Calculations on a neutral Se vacancy in Se [P3121] (27-atom cell, from the pure elements) with revPBE (remark: doubtful: it includes the strain energy of another functional's geometry) yield a formation energy of 0.9 eV.
With PBEsol, we obtain for a neutral gallium vacancy defect (site 1 of 2) in ordered In0.5GaAl0.5O3 [#146] (40-atom supercell, referenced to the pure elements) a formation energy of 8.8 eV.
With PET-OMat-S (machine-learned potential), we obtain for the neutral gallium self-interstitial in ordered Ga0.75Al0.25N [#156] (32-atom supercell, referenced to the pure elements) a formation energy of 8.3 eV.
Calculations on a neutral Te vacancy (site 2 of 3) in Mo2SeTe3 [P3m1] (24-atom cell, from the pure elements) with vdW-DF-cx (remark: doubtful: it includes the strain energy of another functional's geometry) yield a formation energy of 3.2 eV.
Calculations on a neutral sulfur vacancy defect (site 4 of 6) in ordered W0.25Mo0.75S1.5Se0.5 [#156] (36-atom supercell, referenced to the pure elements) with PBE+D3(BJ) yield a formation energy of 3.3 eV.
With PBE+D2, we obtain for neutral interstitial fluorine in ordered MoSe1.5Te0.5 [#156] (24-atom supercell, referenced to the pure elements) (remark: doubtful: it includes the strain energy of another functional's geometry) a formation energy of -0.1 eV.
With LDA, we obtain for a neutral tin vacancy defect (next to 3 Ca and 6 Cd) in CaCdSn [#157] (27-atom supercell, referenced to the pure elements) a formation energy of 1.5 eV.
Calculations on a neutral F interstitial in wurtzite AlP [P63mc] (36-atom cell, Al-rich) with SevenNet-l3i5+D3(BJ) (machine-learned potential) yield a formation energy of -2.8 eV.
Calculations on a neutral oxygen vacancy defect (next to 2 Ge and 1 Ti) in TiSnGe2O8 [#65] (24-atom supercell, referenced to the pure elements) with LDA yield a formation energy of 4.9 eV.
Calculations on a neutral sulfur vacancy defect in CaFeOS [#186] (32-atom supercell, referenced to the pure elements) with PBEsol (remark: not the ground state) yield a formation energy of 3.3 eV.
Calculations on a neutral boron vacancy defect (next to 5 B and 1 P) in B6P (boron subphosphide) [#166] (P-rich limit, 28-atom supercell) with PBE (remark: doubtful: it includes the strain energy of another functional's geometry) yield a formation energy of 4.6 eV.
Calculations on neutral interstitial hydrogen in cubic double perovskite barium magnesium tungstate (30-atom supercell, referenced to the pure elements) with BLYP (remark: doubtful: it includes the strain energy of another functional's geometry) yield a formation energy of 1.9 eV.
With SevenNet-0 (machine-learned potential), we obtain for a neutral germanium vacancy defect in ordered Sn0.5Ge0.5O [#129] (32-atom supercell, referenced to the pure elements) (remark: doubtful: it includes the strain energy of another functional's geometry) a formation energy of 0.2 eV.
With rev-vdW-DF2, we obtain for a neutral niobium vacancy defect (site 5 of 5) in Nb7MoN8 [#25] (32-atom supercell, referenced to the pure elements) (remark: doubtful: it includes the strain energy of another functional's geometry) a formation energy of 2.5 eV.
With r2SCAN+rVV10, we obtain for a neutral zinc vacancy defect (site 1 of 2) in MgCd2Zn3O6 [#5] (36-atom supercell, referenced to the pure elements) (remark: doubtful: it includes the strain energy of another functional's geometry) a formation energy of 6.2 eV.
Calculations on neutral antisite gallium on the aluminum sublattice in Ga2AlN3 [#44] (30-atom supercell, referenced to the pure elements) with PBEsol yield a formation energy of 1.8 eV.
Calculations on a neutral Pb vacancy in KPb2 [Fd-3m] (24-atom cell, K-rich) with PBE yield a formation energy of 0.5 eV.
With PBEsol, we obtain for neutral antisite copper on the arsenic sublattice in lautite (CuAsS) (24-atom supercell, referenced to the pure elements) a formation energy of 0.8 eV.
Calculations on the neutral oxygen self-interstitial in Sr2CuAsO6 [#225] (40-atom supercell, referenced to the pure elements) with PBEsol yield a formation energy of 2.8 eV.
Calculations on neutral antisite sulfur on the platinum sublattice (next to 3 S, 1 Se and 2 Te) in Pt3TeS3Se2 [#8] (27-atom supercell, referenced to the pure elements) with PET-MAD-S 1.6 (machine-learned potential) (remark: doubtful: it includes the strain energy of another functional's geometry) yield a formation energy of 2.6 eV.
Calculations on a neutral selenium vacancy defect in ordered CdSe0.75S0.25 [#215] (32-atom supercell, referenced to the pure elements) with PBE yield a formation energy of 2.7 eV.
Calculations on a neutral tin vacancy defect in Ag3Co3Sn2 [#166] (32-atom supercell, referenced to the pure elements) with PET-OMat-S (machine-learned potential) yield a formation energy of 1.9 eV.
With SCAN, we obtain for a neutral sulfur vacancy defect (site 3 of 6) in TiSnTaS6 [#156] (36-atom supercell, referenced to the pure elements) (remark: doubtful: it includes the strain energy of another functional's geometry) a formation energy of 2.7 eV.
Calculations on neutral antisite molybdenum on the tellurium sublattice (next to 3 Mo) in ordered W0.5Mo0.5STe [#156] (24-atom supercell, referenced to the pure elements) with PBE (remark: doubtful: it includes the strain energy of another functional's geometry) yield a formation energy of 3.4 eV.
Calculations on a neutral Ta vacancy (site 2 of 3) in HfTa2C3 [P-3m1] (48-atom cell, from the pure elements) with MS2 (remark: doubtful: it includes the strain energy of another functional's geometry) yield a formation energy of 4.6 eV.
Calculations on neutral antisite tin on the germanium sublattice (site 3 of 3) in ordered Sn1.5Ge1.5N4 [#6] (28-atom supercell, referenced to the pure elements) with PBE+D3(BJ) (remark: doubtful: it includes the strain energy of another functional's geometry) yield a formation energy of 0.6 eV.
Calculations on neutral antisite iodine on the bromine sublattice in CsCaI2Br [#47] (30-atom supercell, referenced to the pure elements) with PBE+D3(BJ) (remark: doubtful: it includes the strain energy of another functional's geometry) yield a formation energy of 0.7 eV.
Calculations on a neutral Li-on-Al antisite (site 1 of 2) in Li2AgAl3O6 [C2/m] (36-atom cell, from the pure elements) with SevenNet-l3i5 (machine-learned potential) yield a formation energy of 4.3 eV.
Calculations on a neutral Zn vacancy in Mg2ZnO3 [Immm] (under +1.5% of biaxial strain in the (001) plane ({110} on the underlying cubic axes), 30-atom cell, from the pure elements) with MACE-MPA-0 (machine-learned potential) yield a formation energy of 3.3 eV.
With PBEsol, we obtain for neutral interstitial carbon in C49 hafnium disilicide (Hf-rich limit, 30-atom supercell) a formation energy of 2.6 eV.
With PBEsol, we obtain for a neutral oxygen vacancy defect in KPd2O3 [#166] (24-atom supercell, referenced to the pure elements) a formation energy of 2.2 eV.
Calculations on neutral antisite barium on the strontium sublattice in ordered Ba0.5Sr0.5PtAs [#164] (24-atom supercell, referenced to the pure elements) with PBEsol yield a formation energy of 0.3 eV.